{"formula": "InGaN2", "sg": "P-4m2", "xc": "PBE", "minimum optical phonon frequency ω_min at the Γ point (imaginary modes negative) [cm⁻¹]": 143.5}
{"formula": "B2 cobalt aluminide", "case": "in the unit cell of CoFe", "xc": "r2SCAN", "remark": "doubtful", "avg. Fermi velocity vF [10⁵ m/s]": 3.349}
{"formula": "CuAu-I ordered InGaAs2", "sg": "P-4m2", "case": "+1.5% equibiaxial strain in (001)", "xc": "SevenNet-l3i5 (machine-learned potential)", "atomic volume [Å3/atom]": 27}
{"formula": "MoPt", "sg": "P4/mmm", "xc": "LDA", "DOS within ~0.2 eV of EF [states/eV per atom]": 0.867, "avg. Fermi velocity vF [10⁵ m/s]": 4.609}
{"formula": "marcasite-type iron diselenide", "case": "+1.2% uniaxial deformation along [010]", "xc": "PET-OMat-S (machine-learned potential)", "energy relative to the unstrained structure [meV per atom]": 1.883, "applied uniaxial stress (σ > 0 for tension) [GPa]": 2.995}
{"formula": "BaCaHf2O6", "sg": "Fm-3m", "xc": "SevenNet-0 (machine-learned potential)", "E_f [eV per atom]": -3.3}
{"formula": "In4Ga2As3Sb3", "sg": "Amm2", "case": "sheared by +6.75% between the [100] and [010] axes", "xc": "MACE-MPA-0 (machine-learned potential)", "energy relative to the unstrained structure [meV per atom]": 6.204, "shear stress [GPa]": 1.102}
{"formula": "Nb2MnRu5C2", "sg": "P4/mbm", "xc": "PBE", "net magnetic moment μ [μB per atom]": 0.0}
{"formula": "YGaSe2H2", "sg": "Pmm2", "xc": "PBEsol", "remark": "doubtful", "lattice parameter b [Å]": 3.889, "average nearest-neighbor distance [Å]": 2.241}
{"formula": "Ti4C3N", "sg": "Pm-3m", "xc": "r2SCAN", "remark": "without LO-TO splitting", "ω_max(Γ) [cm⁻¹]": 614}
{"formula": "GeSi3O8", "sg": "C2/m", "xc": "PBE", "directional harmonic mean hole mass ⟨1/mh*⟩⁻¹ [m₀]": 1.248}
{"formula": "SnSi", "sg": "Pmma", "xc": "GFN1-xTB (tight binding)", "atomic volume [Å3/atom]": 27}